At the DD-r2SCAN level, ruthenium replacing aluminum (RuAl) in 2H-AlN (total magnetic moment 0 μB for q = +1 and 1 μB for q = 0) (remark: such values missed their lab check) shows a FWHM at 0 K of the luminescence from electron capture by a centre of charge +1 of 0.59 eV and a PL FWHM (0 K, hole capture, initial charge 0) of 0.57 eV.

At the r2SCAN level, copper replacing silicon (CuSi) in 4H-SiC (P6<sub>3</sub>mc) (at the h site of Si, total magnetic moment 2 μ_B for q = -1 and 1 μ_B for q = -2) (remark: such values missed their lab check) shows a FWHM at 0 K of the luminescence from electron capture by a centre of charge -1 of 0.32 eV and a PL FWHM (0 K, hole capture, initial charge -2) of 0.32 eV.

At the r2SCAN level, a nitrogen-on-gallium antisite (NGa) in wurtzite GaN (total magnetic moment 1 μB for q = +1 and 0 μB for q = 0) (remark: such values missed their lab check) shows a PL FWHM (0 K, hole capture, initial charge 0) of 0.40 eV.

According to DD-r2SCAN, the carbon interstitial (C<sub>i</sub>) in m-HfO<sub>2</sub> (total magnetic moment 1 μB for q = +1 and 0 μB for q = 0) (remark: the host also self-traps holes; such values missed their lab check) has a PL FWHM (0 K, hole capture, initial charge 0) of 0.63 eV.

According to r2SCAN, platinum replacing hafnium (PtHf) in HfZrO<sub>4</sub> (Pc) (spin magnetic moments of 1 and 0 μB in charge states -1 and -2, respectively, metastable in charge state -2) (remark: such values missed their lab check) has a FWHM at 0 K of the luminescence from electron capture by a centre of charge -1 of 0.50 eV.

At the HISS level, substitutional titanium (TiGe) in diamond-cubic Ge (total magnetic moment 0 μB for q = 0 and 1 μB for q = -1) (remark: such values missed their lab check) shows a FWHM at 0 K of the luminescence from electron capture by a centre of charge 0 of 0.06 eV and a PL FWHM (0 K, hole capture, initial charge -1) of 0.06 eV.

At the DD-r2SCAN level, gold replacing indium (AuIn) in ZB InP (total magnetic moment 1 μB for q = -1 and 0 μB for q = -2) (remark: such values missed their lab check) shows a FWHM at 0 K of the luminescence from electron capture by a centre of charge -1 of 0.12 eV and a PL FWHM (0 K, hole capture, initial charge -2) of 0.11 eV.

According to DD-r2SCAN, rhodium replacing aluminum (RhAl) in α-Al<sub>2</sub>O<sub>3</sub> (R-3c) (total magnetic moment 1 μB for q = -3 and 0 μB for q = -4) (remark: one charge is never the lowest (negative U); an unsure charge correction; such values missed their lab check) has a PL FWHM (0 K, hole capture, initial charge -4) of 0.62 eV.

At the HISS level, substitutional gallium (GaC) in C (Fd-3m) (total magnetic moment 1 μB for q = 0 and 0 μB for q = -1) (remark: such values missed their lab check) shows a FWHM at 0 K of the luminescence from electron capture by a centre of charge 0 of 0.39 eV and a PL FWHM (0 K, hole capture, initial charge -1) of 0.35 eV.

At the HSE06 level, interstitial Ga in beta-Ga2O3 (C2/m) (net spin 1 μB at charge +2 and 0 μB at charge +1) (remark: one charge is never the lowest (negative U); the host also self-traps holes; such values missed their lab check) shows a PL FWHM (0 K, hole capture, initial charge +1) of 0.57 eV.

At the r2SCAN level, rhenium replacing silicon (ReSi) in β-Si<sub>3</sub>N<sub>4</sub> (total magnetic moment 2 μB for q = -5 and 1 μB for q = -6) (remark: an unsure charge correction; such values missed their lab check) shows a PL FWHM (0 K, hole capture, initial charge -6) of 0.49 eV.

According to r2SCAN, S on Si's site next to interstitial Ni in diamond cubic Si (Fd-3m) (net spin 0 μB at charge 0 and 1 μB at charge -1, in a metastable form at charge 0) (remark: it has rearranged away from the named sites; such values missed their lab check) has a FWHM at 0 K of the luminescence from electron capture by a centre of charge 0 of 0.10 eV and a PL FWHM (0 K, hole capture, initial charge -1) of 0.09 eV.